compound; space group; case; method; remark; result
O diffusion along the coherent interface of W(001) with TiN(001); -; 1:1 coincidence cell, rotation angle 0°, TiN strained by 5.9% and 5.9%; DFT-PBEsol; "the same calculation in r2SCAN missed its lab check; an idealized interface"; "activation energy including any defect formation (along [010]) 0.41 eV; activation energy including any defect formation (along [-100]) 0.41 eV; activation energy in the easiest direction minus the bulk's 0.21 eV; activation energy in the easiest direction minus the bulk's, plus the segregation energy -1.34 eV"
aluminum and molybdenum co-doped Hf0.5Zr0.5O2, monoclinic P21/c polymorph, 12.5% and 6.25% of cation sites respectively; -; no applied stress, one SQS realization with cell contents Hf13Zr13Al4Mo2O64; r2SCAN+rVV10; not checked against measurements; "shortest edge of the pseudocubic cell 5.071 Å; middle edge of the pseudocubic cell 5.088 Å; longest edge of the pseudocubic cell 5.320 Å"
unsupported (0001) nanosheet of 6 cation layers taken from the wurtzite polymorph of ZnO (P6_3mc); -; OH⁻/H⁺ adsorbed on the positive/negative polar surface, 1 of each per 2×2 supercell of area 36 Å²; r2SCAN+rVV10; not checked against measurements; "change from the bulk in the spacing between cation layers 1 and 2 (counted from the polarization's positive face) -3.1 %; change from the bulk in the spacing between cation layers 2 and 3 (counted from the polarization's positive face) -2.2 %; change from the bulk in the spacing between cation layers 3 and 4 (counted from the polarization's positive face) -1.9 %; change from the bulk in the spacing between cation layers 4 and 5 (counted from the polarization's positive face) -1.9 %; change from the bulk in the spacing between cation layers 5 and 6 (counted from the polarization's positive face) -1.6 %"
metathesis reaction IrHF5 + SiH4 → IrH2F4 + SiH3F in the gas phase; -; -; ωB97X-D3(BJ); a species has a lower, rearranged form; "reaction entropy at 298 K and 1 bar 16.1 J/(mol K); zero-point contribution to the reaction enthalpy 4.2 kJ/mol"
NH2NH adsorbed on the Ru(0001) surface precovered with 5.9 × 10^14 Cl atoms/cm²; -; 1.02 nm² surface supercell; optB88-vdW//rev-vdW-DF2; the same calculation in rev-vdW-DF2 missed its lab check on clean surfaces; "formation energy (against NH3(g) and H2(g)) 0.40 eV; change in adsorption energy from the clean surface (positive if weaker) 0.32 eV"
monoclinic ZrO2; P21/c; Ge on Zr's site next to interstitial F, charge 0, spin 1/2, about C1 symmetry, nucleus: O with 1 O at 2.07 Å and 3 Zr at 2.21 to 2.25 Å, part of the defect and with the most spin; DFT-HSE06; a lower, rearranged state exists; "isotropic ¹⁷O hyperfine coupling a -56.0 MHz; axial ¹⁷O hyperfine coupling b (A∥ = a + 2b) -98.3 MHz; quadrupole coupling eQVzz/h of ¹⁷O -9.18 MHz; field-gradient asymmetry η 0.14; net spin on the atom (in its Voronoi cell) 0.617 electrons; net s spin on the atom (in its PAW sphere) 0.011 electrons"
gas-phase dissociative ionization e⁻ + Co(EtCp)F → Co(EtCp) + F⁺ + 2 e⁻; -; -; PBE0-D3(BJ)//ωB97X-D3(BJ); not checked against measurements; thermochemical threshold energy at 0 K 22.78 eV
zinc-blende InP; F-43m; C on P's site next to Cd on In's site, charge -1, spin 1/2, about C3v symmetry, nucleus: In with 4 P at 2.55 to 2.56 Å, 4.68 Å from the atom with the most spin, mean of 3 alike; PBEsol on HSE06 geometries; the isotropic part lacks core polarization; "isotropic ¹¹⁵In hyperfine coupling a -15.8 MHz; axial ¹¹⁵In hyperfine coupling b (A∥ = a + 2b) -0.45 MHz"
amorphous indium-gallium oxide (1:2 In:Ga); -; "Ga atom (neighbours O at 1.85, 1.91, 1.99 and 2.07 Å; nearest metal Ga at 2.63 Å; 1.87 Å from the defect) with the most spin in its sphere at an O vacancy holding one H (charge 0; as H on metal; the missing O was bonded to 3 Ga; nearest metals Ga at 1.6 Å, Ga at 1.9 Å, Ga at 2.3 Å, In at 3.3 Å and In at 3.7 Å)"; LAK on r2SCAN geometries; "not checked against measurements; a learned potential made the glass; it may ionize in a larger cell; the isotropic part lacks core polarization; this form is never the stable one in HSE06"; "isotropic ⁶⁹Ga hyperfine coupling 1858 MHz; principal ⁶⁹Ga hyperfine value (smallest in size) 1797 MHz; principal ⁶⁹Ga hyperfine value (middle in size) 1801 MHz; principal ⁶⁹Ga hyperfine value (largest in size) 1976 MHz"
a-In–Ga–Zn–O with cation ratio In:Ga:Zn = 5:1:6; -; Zn atom (bonded to 4 O at 1.88 to 2.06 Å), no defects, quench #5; HSE06 on r2SCAN geometries; "such values missed their lab check; a learned potential made the glass"; quadrupole coupling C_Q of ⁶⁷Zn -27.2 MHz
α-cristobalite SiO2(101) surface with 4.9 single silanol groups per nm²; -; band of the antisymmetric Ge-O stretch of OH bonded to Ge (one mode per cell) at the reacting site before the step Ge-O-H* + HfCl4 → Ge-O-HfCl3* + HCl (earlier: GeCl4 binds at O-H and loses Cl as HCl, then H2O replaces the grafted group's Cl with OH, releasing HCl (three times)), 1.6 nm² supercell; rev-vdW-DF2; such values missed their lab check in r2SCAN+rVV10; harmonic wavenumber 747 cm-1
amorphous In2O3; -; In atom (bonded to 6 O at 2.10 to 2.32 Å), defect-free, quenched sample 5; DFT-r2SCAN; "such values missed their lab check, which had only other elements; a learned potential made the glass"; "quadrupole coupling C_Q of ¹¹⁵In -132 MHz; field-gradient asymmetry η 0.84"
a-In–Ga–Zn–O with cation ratio In:Ga:Zn = 3:1:1; -; "O atom (bonded to 2 In, 1 Ga and 1 Zn; 3.50 Å from the defect) at interstitial H (charge +1; as a hydroxyl; nearest metals Ga at 2.4 Å, In at 2.6 Å, Ga at 2.6 Å, In at 2.9 Å and In at 2.9 Å)"; DFT-r2SCAN; "not checked against measurements; a learned potential made the glass; without the cell's charged background, about 0.2 eV higher per unit of positive charge; with the core hole its sign may differ"; "initial-state O 1s binding-energy shift (relative to its element's mean in the defect-free film) -0.26 eV; initial-state O 1s binding-energy shift (relative to the same atom without the defect) 0.07 eV"
amorphous indium-zinc oxide (2:1 In:Zn); -; "Zn atom (bonded to 4 O; 3.23 Å from the defect) at interstitial H (charge -1; as a hydroxyl; nearest metals In at 2.4 Å, In at 2.7 Å, In at 2.7 Å, In at 2.8 Å and Zn at 2.8 Å)"; DFT-r2SCAN; "such values missed their lab check; a learned potential made the glass; the structure isn't a minimum in HSE06; it may ionize in a larger cell; metals trap two of the electrons, and in HSE06 such forms are almost never as stable as charge +1"; "quadrupole coupling C_Q of ⁶⁷Zn 23.0 MHz; field-gradient asymmetry η 0.81"
MoCl5 adsorbed on the Mo(321) surface precovered with 5.4 × 10^14 Si atoms/cm²; -; 1.11 nm² surface supercell; optB88-vdW//rev-vdW-DF2; "the same calculation in rev-vdW-DF2 missed its lab check on clean surfaces; an adsorbed state may be short-lived; it may split as it lands"; adsorption energy (negative if bound) -4.17 eV
cubic Co; Fm-3m; densely packed, square-faceted A step on the (111) facet, obtained from the unreconstructed stepped (223) surface with single-layer steps and 9.9 Å terraces; RPBE on rescaled PBEsol geometries; such dipoles came out smaller than the few measured ones; step dipole moment per period (positive if it lowers the work function) 0.203 D
adsorbate-free AlAs(110); -; reaction Zn (adatom) + Al (top layer) → Zn (top layer) + Al (adatom) (incorporation of an adatom), 1.36 nm² surface cell; r2SCAN+rVV10; -; "mean length of the Zn atom's bonds to the host (as an adatom) 2.56 Å; mean length of the Zn atom's bonds to the host (in the top layer) 2.47 Å"
Ir(CH2CCH2)* → Ir* + CH2CCH2* on the Si-terminated IrSi(011) surface (b < a < c setting) with 16.5 Si nm⁻² preadsorbed; -; 1.57 nm² surface supercell; optB88-vdW//rev-vdW-DF2; "the same calculation in rev-vdW-DF2 missed its lab check on clean surfaces' barriers; the surface itself rearranges; the barrier may be too low, as DFT didn't follow the whole path"; "activation barrier from the adsorbed reactant 0.87 eV; reverse activation barrier from the separately adsorbed products 2.58 eV; energy of the transition state less that on the clean surface, both relative to the gas -1.36 eV"
amorphous indium-zinc oxide (5:1 In:Zn); -; "O atom (bonded to 4 In; 3.78 Å from the defect) at interstitial H (charge -1; as a hydroxyl; nearest metals Zn at 2.5 Å, In at 2.7 Å, In at 2.9 Å, In at 2.9 Å and In at 3.1 Å)"; LAK on r2SCAN geometries; "such values missed their lab check; a learned potential made the glass; it may ionize in a larger cell; metals trap two of the electrons, and in HSE06 such forms are almost never as stable as charge +1; includes a lasting rearrangement of the glass"; quadrupole coupling C_Q of ¹⁷O -2.71 MHz
initially bare β-Si3N4(10-10), then modified (2 N replaced by 3 O: 0.8 per nm²); -; recoil ejection of Si from the surface, kick along the outward normal to the Si atom, which has 3 Si-N and 1 Si-O bonds to the surface and lies 2.20 Å below the highest atom, 1.32 nm² cell at 0 K, one trajectory after a recoil of 22.26 eV; r2SCAN molecular dynamics; -; "force pulling the Si back (at 4.44 fs) 5.19 eV/Å; force pulling the Si back (at 9.16 fs) 3.09 eV/Å; force pulling the Si back (at 13.32 fs) 5.51 eV/Å; force pulling the Si back (at 18.73 fs) 5.09 eV/Å; force pulling the Si back (at 23.74 fs) 5.93 eV/Å; force pulling the Si back (at 30.65 fs) 5.90 eV/Å"
gaseous Pt(cod)(Me)Br; -; from the crystal, s.g. P212121, 4 f.u./primitive cell; rev-vdW-DF2; -; "dipole moment 6.20 D; lowest harmonic wavenumber 62 cm-1; mean Pt-Br bond length 2.449 Å; mean Pt-C bond length 2.181 Å"
monoclinic (P21/c) HfO2 with Ti on 12.5% of the cation sites; -; clamped to the polar phase's (001) plane at -2% biaxial strain, in its own lowest orientation, one quasi-random Hf28Ti4O64 cell; DFT-r2SCAN; not checked against measurements; energy relative to the polar Pca21 film -59.6 meV per formula unit
HF-induced Si-Si cleavage of the SiGe model cluster Si(OH)3-Si(SiH3)2GeH3 in water; -; 3 added explicit waters, c(etchant) = 1 mol/L, along the associative path; ωB97M-V/SMD//B3LYP-D4; this method missed its lab check; "Gibbs energy barrier at 25 °C (largest rise from the reactants or any minimum reached first) 49.8 kJ/mol; log10 of the Eyring rate per bond in s⁻¹ (25 °C, 1 mol/L of etchant) 4.1; log10 of the second-order Eyring rate constant per bond in L mol⁻¹ s⁻¹ (25 °C, dilute limit) 4.1"
gaseous IrOCl(CO)2; -; -; r2SCAN-D4//ωB97X-D3(BJ); "a ground state's spin is unsure; strong spin-orbit coupling is left out"; energy of the singlet relative to the triplet -8.5 kJ/mol
bare, unpassivated (10-10) AlN; -; reacted Si2Cl6 (split into Cl4Si2 (on Al and N) and 2 × Cl (on Al)), adsorption density 1.08 nm⁻²; r2SCAN on r2SCAN+rVV10 geometries; other products may be lower; shift of the vacuum level by the adsorbate (relative to the adsorbate-free surface) 0.31 eV
reaction cyclo[CH2CHCHCHCHCH]* → C6H6* + H* on Al/Ru-terminated RuAl(110); -; -; harmonic transition-state theory on r2SCAN+rVV10//rev-vdW-DF2; "the same calculation in rev-vdW-DF2 missed its lab check on barriers; the slab's lower magnetic state isn't used"; "log10 of the forward rate constant in s⁻¹ (200 °C) 8.0; log10 of the forward rate constant in s⁻¹ (300 °C) 8.9; log10 of the forward rate constant in s⁻¹ (400 °C) 9.6; log10 of the backward rate constant in s⁻¹ (300 °C, per site at unit coverages) 1.9"
gas-phase ligand exchange MoOCl4 + Al(N(CH3)2)3 → MoO(N(CH3)2)Cl3 + Al(N(CH3)2)2Cl; -; -; PBE0-D3(BJ)//ωB97X-D3(BJ); not checked against measurements; reaction enthalpy at 298 K -125.6 kJ/mol
amorphous In-Ga-Zn oxide (In:Ga:Zn = 1:3:2); -; "O atom (neighbours Ga at 1.85 Å (which has 4 O), Ga at 1.90 Å (4 O), Zn at 1.92 Å (4 O); 2.28 Å from the defect) at an O vacancy (charge 0; the missing O was bonded to 1 In, 1 Ga and 2 Zn; nearest metals In at 1.5 Å, Zn at 1.8 Å, Ga at 2.0 Å, Zn at 2.5 Å and Ga at 3.6 Å)"; LAK ΔSCF on r2SCAN geometries; "not checked against measurements; a learned potential made the glass"; core-level O 1s binding-energy shift (relative to its element's mean in the defect-free film) 0.08 eV
octafluorocyclobutane adsorbed on fluorinated bixbyite Y2O3(111), with 3.1 bridging F per nm²; -; coverage 0.52 per nm², intact; ωB97M-V//r2SCAN+rVV10; not checked against measurements; adsorption energy (negative if bound) -0.64 eV
V_O + N near the Al2O3/Al0.25Ga0.75N(0001) interface; -; amorphous Al2O3 on Al0.25Ga0.75N(0001) (Ga face), interface no. 1, 0.8 Å from the interface into the Al2O3; DFT-HSE06; one site in one model; "net spin moment (charge state +3) 0.00 μB; length of the N atom's shortest bond, to N (charge state +3) 1.245 Å; intrinsic atomic orbital (IAO) charge of the N atom (charge state +3) -0.26 e; largest Hirshfeld spin of one atom, on N (charge state +3) 0.15 μB"
gas-phase dissociative electron attachment e⁻ + InCl2(hfac) → InCl2⁻ + hfac; -; hfac: hexafluoroacetylacetonato; B2GP-PLYP-D3(BJ)//ωB97X-D3(BJ); not checked against measurements; thermochemical threshold energy at 0 K 0.62 eV
SiFN(CH3)2 bound to the Si-terminated (210) face of HfSi (unit cell with b < c < a); -; -; rev-vdW-DF2; -; "shortest bond from adsorbate N to surface Hf 2.35 Å; shortest bond from adsorbate Si to surface Si 2.44 Å; shortest bond from adsorbate Si to surface Hf 2.61 Å; C-N bond length within the adsorbate 1.49 Å; N-Si bond length within the adsorbate 1.85 Å; Si-F bond length within the adsorbate 1.64 Å"